Simulation summary

Task: estimate the r2SCAN result for the (101) surface plane of AuLa2 in Pnma (outermost layer La, subsurface Au).
Answer: change in distance of the outermost La atoms from the slab midplane on relaxation -0.34 angstrom

Task: estimate the HSE06 result for Mg vacancy in Mg3CdTe4 in P-43m (remark: further charges may be stable).
Answer: ε(+2/0) − E_v 0.63 eV, E_c − ε(+2/0) 2.12 eV, ε(0/−2) − E_v 1.06 eV and E_c − ε(0/−2) 1.70 eV

Task: estimate the r2SCAN result for a neutral W vacancy in O3W in P-421m (under tungsten-rich conditions).
Answer: defect formation energy 13.8 eV

Task: estimate the HSE06 result for the (100) surface plane of O6Sn3W in C2/c (outermost layer 0.5 Sn (out of Sn2O), subsurface a half-occupied layer of O, a half-occupied layer of O, O, Sn1.5O (out of Sn2O) and SnW, from the bulk band edges).
Answer: valence band maximum below the vacuum level 5.8 eV

Q: What does r2SCAN with HSE06 band edges give for interstitial F in alpha-quartz SiO2 in P3221?
A: The number of unpaired spins in charge state +1 is 0.00, the number of unpaired spins in charge state 0 is 1 and the number of unpaired spins in charge state -1 is 0.00.

Task: estimate the r2SCAN result for the (11-20) surface plane of B2PuRu3 in P6/mmm (outermost layer a half-occupied layer of Ru, subsurface PuRuB2).
Answer: change in distance of the outermost Ru atoms from the slab midplane on relaxation -0.20 angstrom

Q: What does r2SCAN give for the (11-1) surface plane of O4WZn in P21/c (outermost layer 2 O, subsurface O, from the bulk band edges)?
A: The valence band maximum below the vacuum level is 6.9 eV.

Task: estimate the HSE06 result for substitutional Li on the Mg site in CaGeMg in Pnma.
Answer: ε(0/−1) − E_v 0.00 eV and E_c − ε(0/−1) 0.29 eV